Simulation summary

wurtzite aluminum nitride (P63mc, No. 186), Zr_{Al}, charge 0, spin 1/2, about Cs symmetry, nucleus: Zr with 5 N at 2.06 to 2.74 Å, part of the defect and with the most spin; PBEsol on HSE06 geometries (remark: hardly checked against measurements for such a metal; much of the isotropic part may be the PAW potential's error; the isotropic part is numerically unsure by about 3 MHz; the orbital term is left out, and may be large; the isotropic part lacks core polarization); isotropic ⁹¹Zr hyperfine coupling a: 58.6 MHz
HfZrO4 (Pc), Al on Zr's site next to W on Hf's site, polar orthorhombic phase, Hf and Zr in alternate (001) planes, charge +2, spin 1/2, about C1 symmetry, nucleus: Zr with 7 O at 2.06 to 2.30 Å, 3.64 Å from the atom with the most spin; DD-PBE0 on HSE06 geometries (remark: the isotropic part is numerically unsure by about 3 MHz; the isotropic part lacks core polarization); isotropic ⁹¹Zr hyperfine coupling a: 4.05 MHz
monoclinic zirconium oxide (P21/c, No. 14), Ga_{Zr}-V_{O} pair, charge 0, spin 1/2, on the O site with 3 Zr at a mean 2.09 Å, about C1 symmetry, nucleus: Zr with 6 O at 2.04 to 2.26 Å, with the most spin; DFT-HSE06 (remark: hardly checked against measurements for such a metal; this charge is never the stable one; much of the isotropic part may be the PAW potential's error; the isotropic part is numerically unsure by about 3 MHz; the orbital term is left out, and may be large; the isotropic part lacks core polarization); isotropic ⁹¹Zr hyperfine coupling a: -75.2 MHz
zircon (ZrSiO4), La_{Zr}-La_{Zr} pair, charge -1, spin 1/2, about Cs symmetry, nucleus: Zr with 8 O at 2.08 to 2.32 Å, 4.53 Å from the atom with the most spin; DFT-HSE06 (remark: the isotropic part is numerically unsure by about 3 MHz; the isotropic part lacks core polarization); isotropic ⁹¹Zr hyperfine coupling a: -2.28 MHz
monoclinic hafnium dioxide, N_{O}-Zr_{Hf} pair, charge +2, spin 1/2, on the O site with 3 Hf at a mean 2.08 Å, about C1 symmetry, nucleus: Zr with 6 O at 2.04 to 2.28 Å and 1 N at 2.15 Å, part of the defect, 2.15 Å from the atom with the most spin; DD-PBE0 on HSE06 geometries (remark: the isotropic part is numerically unsure by about 3 MHz; the isotropic part lacks core polarization); isotropic ⁹¹Zr hyperfine coupling a: 3.70 MHz
alpha-aluminium oxide, Mg_{Al}-Zr_{Al} pair, charge -1, spin 1/2, about C1 symmetry, nucleus: Zr with 6 O at 1.97 to 2.21 Å, part of the defect and with the most spin; DD-PBE0 on HSE06 geometries (remark: hardly checked against measurements for such a metal; much of the isotropic part may be the PAW potential's error; the isotropic part is numerically unsure by about 3 MHz; the orbital term is left out, and may be large; the isotropic part lacks core polarization); isotropic ⁹¹Zr hyperfine coupling a: 164 MHz